First-principles data

| Formula | Symmetry | System | Method | Result |
|---|---|---|---|---|
| BrCl₃Cs₂Yb | Immm | - | DFT (r2SCAN) | volume 37 Å³/atom |
| BaNi3 | R-3m | (11-20) surface, 4.1 Å film | SevenNet-l3i5 (machine-learned potential) | surface energy 1.0 J/m2 |